Relaxed structures from a DFT study of these cases:
- an O vacancy with added NH near the interface of orthorhombic HfO2(100) on amorphous SiO2
- an O vacancy near the interface of orthorhombic HfO2(100) on amorphous SiO2

They can include metastable forms and reference structures, such as a clean host or a free molecule. Learned potentials proposed many of the starting structures, and made any amorphous part.

A periodic cell (HHf50NO173Si37, charge +3, net moment 1 μB), relaxed in HSE06:
262
Lattice="11.2608 0 0 0.0512 11.2991 0 0 0 25.829" pbc="T T T"
O 9.621 7.977 0.017
O 11.149 10.232 0.045
O 6.702 1.086 0.146
O 2.845 6.021 0.138
O 4.915 7.669 0.231
O 9.258 1.901 0.293
O 0.311 6.759 0.322
O 7.218 8.848 0.291
O 4.849 4.136 0.43
O 2.431 10.924 0.396
Hf 2.403 1.828 0.926
Hf 9.068 4.106 0.926
Hf 1.072 4.947 0.899
Hf 3.532 9.295 1.071
Hf 4.601 5.88 1.241
Hf 11.239 8.571 1.172
Hf 6.793 10.695 1.245
Hf 5.88 2.786 1.339
Hf 10.419 0.603 1.415
Hf 8.18 7.379 1.399
O 4.22 1.6 1.8
O 10.858 3.708 1.841
O 8.744 10.697 1.771
O 6.528 6.185 1.881
O 1.837 8.433 1.906
O 7.669 3.327 2.415
O 2.014 3.393 2.433
O 5.331 10.066 2.429
O 0.933 1.092 2.453
O 3.231 5.576 2.643
O 8.842 5.593 2.585
O 9.882 7.906 2.555
O 6.47 1.022 2.724
O 4.14 7.905 2.674
O 10.993 10.186 2.678
O 0.72 6.125 2.955
O 7.479 8.609 3.031
O 3.02 10.689 3.041
O 9.768 1.623 3.113
O 5.298 3.97 3.051
Hf 4.597 0.512 3.585
Hf 0.261 2.835 3.574
Hf 7.017 5.094 3.613
Hf 2.395 7.29 3.58
Hf 9.226 9.661 3.683
Hf 7.925 1.812 3.986
Hf 3.419 4.053 3.969
Hf 10.257 6.283 3.985
Hf 5.624 8.559 3.963
Hf 1.262 10.833 3.961
O 3.488 1.959 4.483
O 10.311 4.228 4.522
O 5.809 6.5 4.499
O 1.27 8.753 4.534
O 8.074 11.061 4.549
O 0.52 1.284 5.025
O 7.287 3.559 5.051
O 2.748 5.8 5.091
O 9.536 8.08 5.056
O 5.046 10.323 5.052
O 1.669 3.539 5.207
O 8.436 5.814 5.22
O 6.155 1.3 5.309
O 3.952 8.046 5.313
O 10.668 10.34 5.254
O 4.661 4.25 5.712
O 0.168 6.522 5.729
O 6.925 8.805 5.724
O 2.457 11.04 5.74
O 9.136 2.027 5.756
Hf 2.296 1.79 6.227
Hf 9.088 4.072 6.236
Hf 4.576 6.291 6.237
Hf 0.06 8.601 6.227
Hf 6.837 10.855 6.247
Hf 10.324 0.628 6.569
Hf 5.865 2.883 6.606
Hf 1.354 5.117 6.589
Hf 8.095 7.404 6.565
Hf 3.644 9.642 6.61
O 6.409 6.232 7.135
O 4.111 1.788 7.216
O 10.894 3.974 7.168
O 1.888 8.554 7.18
O 8.64 10.806 7.191
O 0.823 1.143 7.596
O 3.123 5.652 7.645
O 7.635 3.437 7.7
O 9.85 7.949 7.654
O 5.411 10.219 7.703
O 10.998 10.167 7.823
O 6.502 1.183 7.941
O 1.972 3.383 7.895
O 8.779 5.682 7.854
O 4.238 7.973 7.964
O 0.747 6.275 8.347
O 9.751 1.749 8.424
O 5.279 4 8.381
O 7.507 8.547 8.391
O 3.074 10.813 8.368
Hf 2.421 7.406 8.817
Hf 4.722 0.667 8.879
Hf 0.166 2.909 8.89
Hf 6.994 5.184 8.851
Hf 9.191 9.704 8.851
Hf 1.207 10.86 9.09
Hf 3.442 4.005 9.208
Hf 10.166 6.435 9.196
Hf 7.921 1.914 9.293
Hf 5.701 8.694 9.284
O 5.823 6.625 9.711
O 1.324 8.786 9.825
O 3.546 1.978 9.948
O 10.347 4.4 9.851
O 8.187 11.191 9.949
O 0.615 1.293 10.12
O 2.791 5.797 10.171
O 9.601 8.152 10.266
O 5.033 10.471 10.345
O 7.342 3.699 10.381
O 10.674 10.385 10.364
O 8.386 5.972 10.456
O 6.201 1.458 10.599
O 1.652 3.574 10.59
O 3.998 8.176 10.718
O 4.704 4.231 10.964
O 2.247 10.979 10.97
O 9.187 2.213 11.112
O 0.187 6.64 11.084
O 6.93 8.934 11.071
Hf 4.563 6.243 11.255
Hf 2.193 1.668 11.442
Hf 11.289 8.701 11.427
Hf 9.074 4.264 11.476
Hf 6.83 10.963 11.647
Hf 10.047 0.487 11.696
Hf 1.375 5.267 11.801
Hf 3.621 9.87 11.86
Hf 6.008 3.005 12.047
Hf 8.036 7.483 11.974
O 6.185 6.24 12.399
O 10.939 4.103 12.529
O 0.354 1.541 12.638
O 8.518 11.108 12.592
O 3.099 6.043 12.676
N 1.951 8.767 12.652
O 3.483 0.73 12.848
O 9.718 8.221 12.847
O 8.788 5.737 12.992
O 10.962 10.273 12.969
O 6.108 1.201 13.079
O 5.224 10.254 13.123
O 1.993 3.345 13.213
O 7.658 3.636 13.192
Si 0.373 2.947 13.411
O 4.565 3.262 13.436
Si 4.831 0.455 13.762
O 1.215 5.954 13.83
O 7.139 7.988 13.758
O 2.353 9.382 13.796
Si 6.063 6.832 13.979
Si 10.173 9.277 14.009
Si 8.032 4.922 14.202
Si 3.276 3.491 14.34
O 4.529 7.113 14.296
Si 2.992 6.337 14.354
H 0.487 5.976 14.454
O 6.677 5.577 14.806
O 0.113 8.523 14.807
O 11.08 2.836 14.858
O 3.245 4.908 15.062
O 9.064 9.629 15.105
Si 1.626 8.733 15.261
O 4.708 0.64 15.365
O 2.865 2.352 15.402
O 9.046 4.895 15.447
O 2.414 7.386 15.47
O 0.311 0.413 15.91
Si 11.016 1.9 16.177
Si 4.071 1.81 16.354
O 9.436 7.373 16.437
O 9.459 1.727 16.519
O 5.034 3.115 16.483
O 1.704 9.675 16.542
Si 9.102 8.961 16.612
Si 9.439 5.791 16.773
Si 0.466 10.595 17.096
O 10.86 5.166 17.229
O 0.564 2.725 17.292
O 7.444 3.113 17.297
O 10.367 9.726 17.305
O 7.692 9.169 17.393
Si 5.975 3.586 17.726
O 3.611 1.386 17.84
Si 8.662 2.232 17.832
O 8.506 5.541 18.026
O 5.992 5.154 18.142
Si 11.079 3.856 18.184
O 0.743 0.094 18.45
O 8.111 0.951 18.618
O 9.7 3.146 18.683
Si 7 8.918 18.874
O 5.503 2.72 18.995
Si 7.25 5.81 18.977
O 7.269 7.383 19.238
O 5.394 9.042 19.158
Si 4.191 1.843 19.32
O 0.72 4.242 19.427
O 1.27 6.85 19.667
Si 8.414 0.086 19.947
O 0.6 9.345 19.884
O 7.718 9.963 19.867
Si 0.315 10.914 19.932
O 4.64 0.528 20.107
O 10.025 11.158 20.107
O 3.255 2.678 20.357
O 7.43 5.079 20.394
Si 1.18 5.412 20.405
O 3.056 8.685 20.43
Si 1.516 8.208 20.517
Si 4.657 8.772 20.599
O 2.653 5.124 20.961
O 1.013 0.401 21.103
O 7.961 0.948 21.203
O 5.087 4.314 21.194
O 5.192 7.43 21.331
Si 3.569 3.899 21.415
Si 4.671 0.18 21.693
Si 6.576 4.623 21.686
O 0.172 5.517 21.668
O 5.051 9.912 21.683
O 0.944 7.985 22.022
O 7.243 3.286 22.27
O 3.261 0.438 22.376
Si 7.228 1.689 22.392
Si 1.686 0.642 22.534
O 5.736 1.089 22.494
O 6.473 5.769 22.829
Si 0.395 6.661 22.792
Si 5.455 7.026 22.875
O 3.369 3.651 23.009
O 1.378 2.114 23.133
O 4.072 6.721 23.643
O 10.305 6.774 23.661
O 6.167 8.221 23.737
O 1.226 10.869 23.65
O 8.069 1.39 23.753
O 1.576 6.297 23.819
Si 2.502 2.828 24.093
Si 2.797 6.982 24.627
O 3.306 1.733 24.951
Si 7.897 1.917 25.236
Si 10.117 6.433 25.24
O 2.629 8.497 25.171
Si 5.857 8.688 25.226
Si 1.136 11.065 25.227
O 1.861 3.563 25.459
O 10.615 4.781 25.485
O 7.407 3.414 25.611
O 5.19 10.11 25.632
O 0.578 1.23 25.76
O 8.584 5.886 25.816

A periodic cell (HHf50NO173Si37, charge +3, net moment 1 μB), relaxed in HSE06:
262
Lattice="11.2608 0 0 0.0512 11.2991 0 0 0 25.829" pbc="T T T"
O 9.619 7.982 0.016
O 11.149 10.235 0.04
O 6.697 1.089 0.143
O 2.847 6.022 0.15
O 4.916 7.665 0.231
O 9.254 1.907 0.295
O 0.306 6.761 0.328
O 7.216 8.85 0.286
O 4.846 4.14 0.431
O 2.429 10.923 0.395
Hf 2.399 1.832 0.924
Hf 9.063 4.112 0.926
Hf 1.068 4.947 0.892
Hf 3.53 9.293 1.066
Hf 11.234 8.577 1.172
Hf 6.788 10.697 1.241
Hf 5.876 2.789 1.34
Hf 4.6 5.881 1.25
Hf 10.415 0.607 1.413
Hf 8.178 7.384 1.399
O 4.215 1.604 1.798
O 10.854 3.712 1.838
O 8.739 10.701 1.767
O 6.527 6.191 1.885
O 1.833 8.437 1.904
O 7.663 3.333 2.417
O 2.01 3.401 2.428
O 5.326 10.07 2.425
O 0.928 1.098 2.451
O 8.839 5.597 2.583
O 9.877 7.912 2.555
O 6.465 1.026 2.719
O 3.23 5.583 2.655
O 4.135 7.909 2.673
O 10.989 10.192 2.675
O 0.717 6.129 2.959
O 7.473 8.614 3.029
O 3.014 10.694 3.042
O 9.762 1.626 3.111
O 5.292 3.976 3.051
Hf 4.592 0.517 3.583
Hf 0.255 2.841 3.573
Hf 7.013 5.099 3.615
Hf 2.388 7.296 3.581
Hf 9.22 9.666 3.682
Hf 7.918 1.816 3.985
Hf 3.413 4.058 3.973
Hf 10.252 6.287 3.985
Hf 5.619 8.563 3.963
Hf 1.256 10.839 3.959
O 3.479 1.963 4.478
O 10.3 4.231 4.519
O 5.802 6.503 4.505
O 1.263 8.758 4.532
O 8.063 11.065 4.543
O 0.512 1.29 5.025
O 5.038 10.328 5.05
O 7.277 3.564 5.053
O 2.739 5.808 5.102
O 9.528 8.085 5.055
O 1.662 3.545 5.205
O 8.426 5.819 5.216
O 6.146 1.307 5.303
O 3.945 8.052 5.314
O 10.661 10.345 5.25
O 4.649 4.256 5.717
O 0.159 6.525 5.73
O 6.916 8.809 5.722
O 2.446 11.044 5.741
O 9.126 2.031 5.754
Hf 2.29 1.795 6.225
Hf 9.079 4.077 6.236
Hf 4.564 6.298 6.24
Hf 0.053 8.607 6.225
Hf 6.825 10.861 6.242
Hf 10.317 0.634 6.566
Hf 5.852 2.886 6.609
Hf 1.348 5.122 6.592
Hf 8.085 7.406 6.563
Hf 3.634 9.648 6.611
O 6.393 6.24 7.145
O 4.106 1.779 7.202
O 10.891 3.974 7.159
O 1.881 8.555 7.179
O 8.632 10.807 7.178
O 0.818 1.153 7.598
O 7.621 3.441 7.701
O 3.117 5.66 7.669
O 9.842 7.952 7.65
O 5.401 10.223 7.701
O 8.764 5.682 7.841
O 10.99 10.174 7.819
O 6.489 1.188 7.934
O 1.972 3.392 7.899
O 4.228 7.979 7.971
O 0.743 6.277 8.341
O 9.743 1.747 8.416
O 5.26 3.998 8.396
O 7.495 8.542 8.389
O 3.063 10.821 8.366
Hf 6.976 5.186 8.85
Hf 2.411 7.411 8.823
Hf 9.174 9.712 8.841
Hf 4.711 0.678 8.875
Hf 0.164 2.916 8.887
Hf 1.195 10.873 9.086
Hf 3.418 4.035 9.236
Hf 10.156 6.436 9.183
Hf 7.912 1.909 9.285
Hf 5.692 8.7 9.286
O 5.809 6.625 9.741
O 10.318 4.395 9.816
O 1.316 8.803 9.816
O 3.543 1.999 9.94
O 8.136 11.177 9.914
O 0.592 1.304 10.131
O 2.788 5.835 10.227
O 9.572 8.157 10.261
O 5.03 10.481 10.338
O 7.323 3.698 10.383
O 8.372 5.969 10.437
O 10.655 10.391 10.359
O 6.19 1.466 10.604
O 1.645 3.595 10.595
O 4.001 8.195 10.725
O 4.692 4.257 11.001
O 0.157 6.64 11.031
O 2.247 11.007 10.954
O 9.17 2.193 11.091
O 6.919 8.935 11.078
Hf 4.551 6.267 11.285
Hf 2.19 1.695 11.434
Hf 9.072 4.248 11.447
Hf 11.277 8.7 11.413
Hf 6.834 10.968 11.64
Hf 10.081 0.5 11.702
Hf 3.616 9.896 11.844
Hf 1.339 5.317 11.869
Hf 8.061 7.49 11.933
Hf 6.011 3.007 12.052
O 6.168 6.297 12.45
O 10.91 4.022 12.47
N 1.94 8.782 12.6
O 8.531 11.112 12.566
O 0.388 1.522 12.663
O 3.488 0.749 12.838
O 3.108 6.18 12.812
O 9.724 8.229 12.828
O 8.813 5.731 12.956
O 10.968 10.276 12.963
O 6.113 1.207 13.084
O 5.217 10.259 13.121
O 1.99 3.372 13.22
O 7.683 3.628 13.189
Si 0.374 2.943 13.415
O 4.568 3.284 13.449
O 0.891 5.918 13.712
Si 4.83 0.462 13.756
O 7.254 8.011 13.77
O 2.361 9.347 13.763
Si 6.203 6.858 14.028
Si 10.168 9.283 13.996
H 0.041 5.864 14.149
Si 8.108 4.905 14.188
Si 3.269 3.502 14.341
Si 3.267 6.392 14.459
O 4.712 7.157 14.516
O 6.781 5.576 14.826
O 0.101 8.518 14.786
O 11.079 2.822 14.863
O 3.25 4.92 15.078
O 9.082 9.647 15.109
Si 1.616 8.701 15.209
O 4.697 0.648 15.358
O 2.855 2.368 15.404
O 9.151 4.9 15.411
O 2.394 7.342 15.409
O 0.343 0.411 15.918
Si 11.023 1.888 16.185
Si 4.067 1.819 16.346
O 9.466 7.378 16.432
O 9.468 1.698 16.532
O 5.03 3.124 16.469
O 1.731 9.639 16.491
Si 9.134 8.966 16.61
Si 9.481 5.795 16.762
Si 0.517 10.571 17.081
O 0.558 2.714 17.309
O 7.447 3.119 17.259
O 10.881 5.173 17.272
O 10.408 9.719 17.299
O 7.725 9.172 17.396
Si 5.981 3.591 17.706
O 3.615 1.394 17.833
Si 8.652 2.231 17.823
O 8.495 5.539 17.973
O 5.992 5.16 18.122
Si 11.077 3.846 18.203
O 0.846 0.029 18.443
O 8.058 0.977 18.623
O 9.684 3.147 18.68
Si 7.26 5.81 18.949
Si 7.027 8.918 18.874
O 5.513 2.726 18.977
O 7.291 7.38 19.23
O 5.419 9.041 19.155
Si 4.204 1.848 19.31
O 0.714 4.215 19.455
O 1.262 6.838 19.673
Si 8.428 0.098 19.928
O 0.564 9.325 19.932
O 7.749 9.964 19.866
Si 0.339 10.904 19.915
O 10.051 11.213 19.994
O 4.655 0.531 20.092
O 3.267 2.679 20.348
O 7.438 5.071 20.364
Si 1.178 5.4 20.416
O 3.057 8.683 20.39
Si 1.52 8.195 20.521
Si 4.657 8.769 20.585
O 2.655 5.12 20.963
O 1.008 0.394 21.102
O 8.014 0.927 21.22
O 5.094 4.316 21.181
O 5.181 7.428 21.326
Si 3.578 3.897 21.41
Si 4.678 0.181 21.678
Si 6.587 4.621 21.662
O 0.176 5.508 21.681
O 5.041 9.909 21.672
O 0.993 7.962 22.04
O 7.255 3.281 22.239
O 3.268 0.452 22.36
Si 7.248 1.685 22.381
Si 1.692 0.643 22.526
O 5.757 1.08 22.471
O 6.486 5.769 22.804
Si 0.411 6.649 22.805
Si 5.456 7.019 22.867
O 3.382 3.643 23.004
O 1.382 2.116 23.125
O 4.079 6.703 23.644
O 1.239 10.871 23.648
O 10.316 6.783 23.664
O 6.164 8.215 23.733
O 8.072 1.401 23.754
O 1.581 6.27 23.838
Si 2.506 2.828 24.088
Si 2.805 6.971 24.631
O 3.304 1.731 24.949
Si 7.892 1.923 25.237
Si 10.115 6.438 25.241
O 2.635 8.49 25.164
Si 5.855 8.684 25.222
Si 1.137 11.068 25.224
O 1.861 3.565 25.451
O 10.61 4.784 25.482
O 7.402 3.42 25.612
O 5.187 10.107 25.626
O 0.576 1.232 25.756
O 8.581 5.891 25.814

A periodic cell (HHf50NO173Si37, charge +2), relaxed in HSE06:
262
Lattice="11.2608 0 0 0.0512 11.2991 0 0 0 25.829" pbc="T T T"
O 8.599 5.889 0.006
O 9.639 7.979 0.038
O 11.168 10.229 0.061
O 6.712 1.086 0.178
O 2.866 6.019 0.172
O 4.932 7.661 0.246
O 9.271 1.907 0.318
O 7.233 8.849 0.3
O 4.864 4.141 0.449
O 0.329 6.764 0.35
O 2.446 10.923 0.413
Hf 1.088 4.954 0.945
Hf 2.409 1.831 0.954
Hf 9.08 4.113 0.959
Hf 3.545 9.294 1.096
Hf 11.252 8.575 1.202
Hf 4.618 5.879 1.28
Hf 6.806 10.691 1.275
Hf 10.43 0.606 1.441
Hf 5.887 2.791 1.37
Hf 8.194 7.383 1.422
O 4.228 1.604 1.82
O 8.757 10.702 1.787
O 10.869 3.708 1.867
O 6.548 6.189 1.902
O 1.851 8.435 1.924
O 7.678 3.326 2.441
O 5.333 10.063 2.443
O 0.945 1.093 2.47
O 2.021 3.393 2.456
O 8.855 5.594 2.605
O 9.891 7.908 2.578
O 6.476 1.019 2.749
O 3.229 5.573 2.665
O 4.154 7.896 2.683
O 11.002 10.19 2.698
O 0.728 6.126 2.974
O 7.487 8.626 3.037
O 9.777 1.623 3.134
O 5.305 3.988 3.063
O 3.028 10.689 3.056
Hf 4.604 0.512 3.614
Hf 0.269 2.836 3.609
Hf 7.033 5.096 3.645
Hf 2.412 7.294 3.611
Hf 9.24 9.661 3.716
Hf 7.933 1.81 4.019
Hf 3.427 4.057 4.002
Hf 10.269 6.283 4.017
Hf 5.636 8.56 3.984
Hf 1.271 10.835 3.988
O 3.501 1.963 4.501
O 10.319 4.229 4.546
O 5.819 6.504 4.51
O 1.271 8.754 4.543
O 8.086 11.06 4.572
O 0.527 1.283 5.041
O 7.293 3.558 5.07
O 2.754 5.801 5.109
O 9.542 8.08 5.077
O 5.056 10.322 5.066
O 1.678 3.538 5.228
O 8.445 5.813 5.24
O 6.168 1.295 5.332
O 3.949 8.049 5.305
O 10.681 10.339 5.277
O 4.673 4.252 5.727
O 0.181 6.524 5.745
O 6.932 8.8 5.736
O 9.145 2.028 5.776
O 2.469 11.044 5.752
Hf 2.308 1.791 6.259
Hf 9.088 4.076 6.276
Hf 4.58 6.303 6.261
Hf 0.076 8.599 6.259
Hf 6.841 10.852 6.283
Hf 10.324 0.625 6.598
Hf 5.864 2.876 6.638
Hf 1.364 5.118 6.624
Hf 8.101 7.403 6.599
Hf 3.65 9.641 6.631
O 6.418 6.225 7.143
O 4.121 1.772 7.236
O 10.901 3.978 7.194
O 1.904 8.552 7.185
O 8.644 10.801 7.217
O 0.828 1.14 7.604
O 3.14 5.645 7.649
O 7.635 3.433 7.716
O 9.865 7.946 7.673
O 5.414 10.209 7.717
O 10.995 10.168 7.844
O 1.989 3.38 7.912
O 8.782 5.677 7.876
O 4.256 7.96 7.932
O 6.506 1.168 7.966
O 9.754 1.757 8.437
O 5.286 3.986 8.394
O 0.765 6.274 8.356
O 7.511 8.532 8.403
O 3.078 10.807 8.383
Hf 2.467 7.393 8.849
Hf 4.727 0.645 8.929
Hf 0.188 2.896 8.911
Hf 6.971 5.196 8.886
Hf 9.201 9.693 8.894
Hf 1.21 10.839 9.112
Hf 10.183 6.449 9.217
Hf 7.923 1.904 9.317
Hf 3.466 4.011 9.252
Hf 5.695 8.669 9.311
O 5.756 6.599 9.718
O 1.324 8.774 9.795
O 10.408 4.41 9.914
O 3.555 1.965 9.988
O 8.221 11.193 9.991
O 0.616 1.27 10.118
O 2.791 5.782 10.155
O 9.587 8.153 10.29
O 7.34 3.689 10.386
O 8.413 5.956 10.444
O 5.032 10.44 10.364
O 10.694 10.362 10.397
O 6.197 1.442 10.61
O 1.644 3.526 10.576
O 3.955 8.151 10.667
O 4.722 4.258 10.978
O 2.216 10.935 11.004
O 9.175 2.203 11.131
O 0.173 6.668 11.067
O 6.94 8.922 11.056
Hf 4.526 6.286 11.387
Hf 2.175 1.627 11.47
Hf 9.054 4.25 11.492
Hf 0.164 8.718 11.494
Hf 9.997 0.445 11.712
Hf 1.253 5.187 11.729
Hf 6.776 10.939 11.677
Hf 8.134 7.5 11.911
Hf 3.52 9.774 11.956
Hf 5.978 3.011 12.052
O 6.35 6.214 12.248
O 0.319 1.518 12.642
O 10.884 4.054 12.568
O 2.98 5.72 12.578
O 8.475 11.075 12.619
N 2.029 8.534 12.676
O 3.451 0.773 12.874
O 9.804 8.184 12.874
O 8.816 5.739 13.007
O 10.959 10.282 13.002
O 6.076 1.206 13.088
O 1.94 3.326 13.242
O 7.62 3.659 13.2
O 5.181 10.264 13.158
Si 0.337 2.904 13.447
O 4.547 3.29 13.447
O 4.491 7.097 13.672
O 7.15 8.039 13.671
O 2.287 9.596 13.743
Si 4.79 0.474 13.77
O 1.133 5.996 13.79
Si 6.093 6.864 13.779
Si 10.225 9.249 14.038
Si 2.853 6.384 14.133
Si 7.987 4.958 14.189
Si 3.247 3.582 14.323
H 0.418 6.391 14.294
O 6.611 5.655 14.728
O 0.178 8.521 14.844
O 11.026 2.777 14.89
O 3.238 5.037 14.98
Si 1.738 8.831 15.13
O 9.114 9.599 15.139
O 2.584 7.496 15.292
O 4.67 0.704 15.373
O 2.856 2.48 15.44
O 8.939 4.897 15.48
O 0.312 0.381 15.946
Si 10.99 1.851 16.215
Si 4.062 1.892 16.35
O 9.472 7.347 16.447
O 5.048 3.181 16.495
O 1.802 9.68 16.491
O 9.438 1.667 16.588
Si 9.175 8.938 16.642
Si 9.432 5.768 16.78
Si 0.559 10.54 17.097
O 10.843 5.101 17.201
O 0.539 2.669 17.337
O 7.452 3.152 17.312
O 10.459 9.67 17.335
O 7.774 9.159 17.447
Si 5.985 3.635 17.739
O 3.615 1.455 17.841
Si 8.634 2.235 17.868
O 8.546 5.564 18.08
Si 11.064 3.827 18.198
O 6.022 5.204 18.162
O 0.941 11.294 18.466
O 8.002 1.004 18.678
O 9.684 3.134 18.72
Si 7.053 8.925 18.914
O 5.501 2.78 19.012
Si 7.282 5.829 19.015
O 5.438 9.045 19.171
Si 4.199 1.883 19.32
O 7.313 7.396 19.314
O 0.707 4.253 19.43
O 1.251 6.861 19.688
O 7.755 9.98 19.913
Si 0.341 10.918 19.93
Si 8.427 0.118 19.957
O 0.539 9.338 20.013
O 10.055 11.254 19.953
O 4.655 0.559 20.093
O 3.259 2.693 20.375
O 7.439 5.071 20.42
Si 1.174 5.416 20.414
O 3.058 8.695 20.392
Si 1.522 8.207 20.55
Si 4.66 8.777 20.592
O 2.652 5.133 20.961
O 0.985 0.421 21.127
O 5.086 4.327 21.23
O 8.052 0.931 21.272
O 5.179 7.441 21.346
Si 3.565 3.912 21.436
Si 4.673 0.198 21.676
Si 6.581 4.624 21.711
O 0.182 5.507 21.691
O 5.033 9.927 21.672
O 1.028 7.947 22.075
O 7.249 3.282 22.285
O 3.263 0.471 22.357
Si 7.254 1.685 22.416
Si 1.688 0.658 22.546
O 5.761 1.081 22.476
O 6.484 5.783 22.841
Si 0.431 6.634 22.829
Si 5.456 7.034 22.888
O 3.357 3.665 23.028
O 1.375 2.125 23.154
O 4.08 6.712 23.659
O 10.335 6.772 23.688
O 6.164 8.233 23.747
O 1.252 10.877 23.666
O 8.07 1.395 23.789
O 1.596 6.25 23.863
Si 2.499 2.837 24.12
Si 2.813 6.969 24.658
O 3.306 1.735 24.964
O 2.644 8.488 25.185
Si 5.867 8.688 25.245
Si 1.152 11.066 25.246
Si 7.904 1.922 25.273
Si 10.137 6.435 25.27
O 1.869 3.567 25.49
O 10.631 4.785 25.518
O 7.416 3.419 25.64
O 5.201 10.109 25.651
O 0.589 1.23 25.777
